Simulation summary

Compound, System, Theory, "Mean distance from Si to 4 As neighbours (for the defect's Si, 64-site cell, one k-point) [Å]"
ZB AsGa, "Cu_Ga–Si_Ga complex, charge -1, Cs symmetry", HSE06 at r2SCAN's lattice, 2.393